[optB88-vdW//r2SCAN+rVV10] β-Si3N4(0001) slab carrying 6.0 OH and 6.0 NH surface groups per nm², reaction O-H* + hexyne → O-(hexyne·H)* (hexyne = 3-hexyne), supercell area of 1.50 nm² (remark: not checked against measurements; the slab has a lower form): ΔE, separated reactants → adsorbed products, annealed surface = -1.52 eV
[LAK ΔSCF on r2SCAN geometries] amorphous InGaZnO4 cooled from the melt at 3 K/ps, nearest metal to an H on metal at an O vacancy holding one H (charge -1; with two electrons trapped on metals) (remark: not checked against measurements; a learned potential made the glass; most sites may ionize in a larger cell; most sites are probably less stable than at charge +1): 1σ width of the In 3d core-level shift (CLS) distribution for the 5 sites where that species is In = 0.31 eV
[HSE06] Nb3Ru5B2 (P4/mbm), r2SCAN structure: (ρ₀λ)_a, constant mean free path = 115 ×10⁻¹⁶ Ω m², resistivity–mean free path product for transport along c, constant-λ approximation = 14.0 ×10⁻¹⁶ Ω m², ρλ (constant λ, from direction-averaged σ) = 33.8 ×10⁻¹⁶ Ω m²
[r2SCAN+rVV10] clean GaN(10-10), reaction Zn (adatom) + Ga (top layer) → Zn (top layer) + Ga (adatom) (an adatom's exchange into the top layer), 1.32 nm² cell: lower bound on the magnitude of the imaginary frequency at the transition state = 91 1/cm
[r2SCAN+rVV10] (Ga, Y)-codoped w-AlN with Ga on 8.33% and Y on 8.33% of cation sites, zero pressure, one Al40Ga4Y4N48 SQS (remark: this method missed its lab check): high-frequency relative permittivity ε∞ perpendicular to c = 4.58, ε∞ (E ∥ c) = 4.71
[PBE0-D3(BJ) on r2SCAN+rVV10 geometries] hydrogenated amorphous silicon carbide (SiC:H) with 42% H (modelled as Si40C44H60), one HCl molecule, at one cell's lowest site, centred 2.93 Å from the nearest atom of the undisturbed glass, closest contact H to H 1.77 Å (remark: not checked against measurements; the glass is a bond-switching model; for the intact gas, which may also react with the glass): solution energy E_sol (gas-phase reference, negative = bound) = -0.53 eV
[r2SCAN+rVV10] amorphous SiO2 with 4.1 OH per nm², etch step (*O)2SiF2 + NH3(g) → (*O)SiF2(NH2) + *OH (NH3 breaking the Si-O back bond; once the site has reacted with 1 HF), at the Si that starts bonded to F at 1.57, F at 1.58, O at 1.59 and O at 1.61 Å, whose 1.59 Å bond breaks, 1.45 nm² cell (remark: one patch of a glass that a learned potential made; one site of one small amorphous model; other bonds change too; the saddle covers only part of the step; the surface is metastable, as it has a lower form; so low a frequency is only rough): transition-state imaginary frequency ν‡ (lower limit) = 177 1/cm
[r2SCAN+rVV10] clean (111) facet of Cu, reaction [C6H12S]H* + RuO4 → [C6H12S]ORuO2(OH)* at a full inhibitor layer of hexanethiol (bound by HexSH → C6H13S* + ½ H2; 6.1 per nm²), supercell area of 1.48 nm² (remark: not checked against measurements; the top may be a constrained point on the way into the layer): apparent activation energy relative to the separated reactants = 0.69 eV